DFT results

1. a free-standing (110) film of 6 cation layers cut from tetragonal (P42/nmc) HfO2, indexed on a 3.6 × 3.6 × 5.2 Å cell, with 2 H2O taken up on each face per 26 Å² cell: LDA on r2SCAN+rVV10 geometries (remark: not checked against measurements; it may have no barrier to the lower form; only metastable) energy relative to the bulk monoclinic (P21/c) phase and free H2O at 0 K -68.5 meV per cation
2. slab model of the tetragonal Hf0.5Zr0.5O2 (101) surface (P42/nmc, free-standing, 8 cation layers), 3.6 x 3.6 x 5.2 Å reference cell for hkl, interleaved Hf and Zr planes, top and bottom surfaces each with 4 H2O adsorbed per 45 Å² cell: LDA on r2SCAN+rVV10 geometries (remark: not checked against measurements) energy relative to the bulk monoclinic (P21/c) phase and free H2O at 0 K -31.9 meV per cation, energy of the crystal that it was cut from relative to the bulk monoclinic (P21/c) phase 84.7 meV per cation
3. a free-standing (100) film of 6 cation layers cut from non-polar orthorhombic (Pbcn) ZrO2, indexed on a 5.0 × 5.6 × 5.2 Å cell, with 2 H2O taken up on each face per 29 Å² cell: r2SCAN+rVV10 (remark: not checked against measurements; the Pbcn crystal isn't quite a minimum) energy relative to the bulk monoclinic (P21/c) phase and free H2O at 0 K 99.9 meV per cation